At the hybrid DFT (HSE06) level, BeCu₂BrCl₃ in Cm, no. 8 shows a calculated smallest valence-to-conduction band gap at the same k-point of 3.849 eV.